| Crystal | Space group | Case | Functional | Lowest zone-centre optic mode frequency (negative when imaginary) [cm-1] |
|---|---|---|---|---|
| Zn<sub>2</sub>Sn<sub>2</sub>As<sub>3</sub>Sb | C2, #5 | -1.6% biaxial strain in the (001) plane | SG4 | 44.91 |
| InB<sub>3</sub>As<sub>2</sub>Sb<sub>2</sub> | P-4m2, #115 | - | DFT-r2SCAN | 58.82 |